Simulation summary

## an isolated pair of neutral Fe and Y atoms, lowest electronic state found, relative to the separate atoms
scalar-relativistic PBE0 results
remark: not checked against measurements
potential energy of interaction with the atoms 0.6 Å apart: 924.9 eV
potential energy of interaction with the atoms 0.7 Å apart: 528.8 eV
potential energy of interaction with the atoms 0.8 Å apart: 294.1 eV
potential energy of interaction with the atoms 0.9 Å apart: 167.8 eV
potential energy of interaction with the atoms 1 Å apart: 98.09 eV
potential energy of interaction with the atoms 1.1 Å apart: 57.90 eV

## an isolated pair of neutral Sc and Hf atoms, lowest electronic state found, relative to the separate atoms
scalar-relativistic CCSD(T) results
remark: not checked against measurements; lacks spin-orbit coupling, which matters here; less sure, as one determinant describes the pair poorly
potential energy of interaction with the atoms 1.8 Å apart: 2.966 eV
potential energy of interaction with the atoms 2 Å apart: 0.545 eV

## isolated system of one neutral gallium atom and one neutral gold atom, lowest state found, E(AB) − E(A) − E(B)
scalar-relativistic MP2 results
remark: not checked against measurements
potential energy of interaction with the atoms 1.5 Å apart: 16.65 eV
potential energy of interaction with the atoms 1.6 Å apart: 8.934 eV
potential energy of interaction with the atoms 1.8 Å apart: 0.855 eV
potential energy of interaction with the atoms 2 Å apart: -2.287 eV
potential energy of interaction with the atoms 2.2 Å apart: -3.319 eV

## isolated system of one neutral cadmium atom and one neutral osmium atom, lowest state found, E(AB) − E(A) − E(B)
scalar-relativistic Hartree-Fock results
remark: not checked against measurements; lacks spin-orbit coupling, which matters here
potential energy of interaction with the atoms 1.8 Å apart: 12.03 eV
potential energy of interaction with the atoms 2 Å apart: 5.422 eV
potential energy of interaction with the atoms 2.2 Å apart: 2.416 eV
potential energy of interaction with the atoms 2.4 Å apart: 1.130 eV
potential energy of interaction with the atoms 2.6 Å apart: 0.664 eV

## isolated Na⁰–Na⁰ atom pair, lowest state found, E(AB) − E(A) − E(B)
scalar-relativistic PBE0 results
remark: not checked against measurements
potential energy of interaction with the atoms 0.35 Å apart: 846.2 eV
potential energy of interaction with the atoms 0.4 Å apart: 597.8 eV
potential energy of interaction with the atoms 0.45 Å apart: 435.2 eV
potential energy of interaction with the atoms 0.5 Å apart: 326.5 eV
potential energy of interaction with the atoms 0.6 Å apart: 201.9 eV
potential energy of interaction with the atoms 0.7 Å apart: 140.6 eV

## an isolated pair of neutral Ne and Tl atoms, lowest electronic state found, relative to the separate atoms
scalar-relativistic CCSD(T) results
remark: not checked against measurements; lacks spin-orbit coupling, which matters here
potential energy of interaction with the atoms 2.6 Å apart: 0.181 eV
potential energy of interaction with the atoms 2.8 Å apart: 0.075 eV
potential energy of interaction with the atoms 3 Å apart: 0.025 eV

## isolated system of one neutral lithium atom and one neutral tellurium atom, lowest state found, E(AB) − E(A) − E(B)
scalar-relativistic ωB97M-V results
remark: not checked against measurements
potential energy of interaction with the atoms 0.35 Å apart: 911.6 eV
potential energy of interaction with the atoms 0.4 Å apart: 654.6 eV
potential energy of interaction with the atoms 0.45 Å apart: 487.2 eV
potential energy of interaction with the atoms 0.5 Å apart: 372.2 eV
potential energy of interaction with the atoms 0.6 Å apart: 224.5 eV
potential energy of interaction with the atoms 0.7 Å apart: 137.1 eV

## isolated system of one neutral neon atom and one neutral nickel atom, lowest state found, E(AB) − E(A) − E(B)
scalar-relativistic PBE0 results
remark: not checked against measurements
potential energy of interaction with the atoms 0.45 Å apart: 744.6 eV
potential energy of interaction with the atoms 0.5 Å apart: 535.8 eV
potential energy of interaction with the atoms 0.6 Å apart: 297.4 eV
potential energy of interaction with the atoms 0.7 Å apart: 177.3 eV
potential energy of interaction with the atoms 0.8 Å apart: 109.4 eV
potential energy of interaction with the atoms 0.9 Å apart: 67.31 eV

## isolated system of one neutral gallium atom and one neutral ruthenium atom, lowest state found, E(AB) − E(A) − E(B)
scalar-relativistic MP2 results
remark: not checked against measurements
potential energy of interaction with the atoms 1.6 Å apart: 6.102 eV
potential energy of interaction with the atoms 1.8 Å apart: 0.628 eV
potential energy of interaction with the atoms 2 Å apart: -1.586 eV
potential energy of interaction with the atoms 2.2 Å apart: -2.857 eV

## isolated system of one neutral strontium atom and one neutral zirconium atom, lowest state found, E(AB) − E(A) − E(B)
scalar-relativistic CCSD(T) results
remark: not checked against measurements
potential energy of interaction with the atoms 0.3 Å apart: 9497.0 eV
potential energy of interaction with the atoms 0.6 Å apart: 1266.3 eV
potential energy of interaction with the atoms 0.7 Å apart: 757.5 eV
potential energy of interaction with the atoms 0.8 Å apart: 481.9 eV
potential energy of interaction with the atoms 0.9 Å apart: 314.3 eV
potential energy of interaction with the atoms 1 Å apart: 207.2 eV

## isolated system of one neutral neon atom and one neutral silicon atom, lowest state found, E(AB) − E(A) − E(B)
scalar-relativistic Hartree-Fock results
remark: not checked against measurements
potential energy of interaction with the atoms 0.8 Å apart: 86.70 eV
potential energy of interaction with the atoms 0.9 Å apart: 50.82 eV
potential energy of interaction with the atoms 1 Å apart: 30.47 eV
potential energy of interaction with the atoms 1.1 Å apart: 18.78 eV
potential energy of interaction with the atoms 1.2 Å apart: 11.94 eV
potential energy of interaction with the atoms 1.3 Å apart: 7.853 eV

## isolated system of one neutral lutetium atom and one neutral tungsten atom, lowest state found, E(AB) − E(A) − E(B)
scalar-relativistic r2SCAN results
remark: not checked against measurements
potential energy of interaction with the atoms 0.4 Å apart: 9988.7 eV
potential energy of interaction with the atoms 0.45 Å apart: 6952.2 eV
potential energy of interaction with the atoms 0.5 Å apart: 4899.6 eV
potential energy of interaction with the atoms 0.6 Å apart: 2498.8 eV
potential energy of interaction with the atoms 0.7 Å apart: 1333.3 eV
potential energy of interaction with the atoms 0.8 Å apart: 750.1 eV